DFT results

According to optB88-vdW//rev-vdW-DF2, Al(CH3)3 adsorbed on Al-terminated RuAl(100) precovered with 3.1 (Cp) per nm² (1.61 nm² cell) (remark: the same calculation in rev-vdW-DF2 missed its lab check on clean surfaces) has a binding energy to the surface (negative if bound) of -0.81 eV.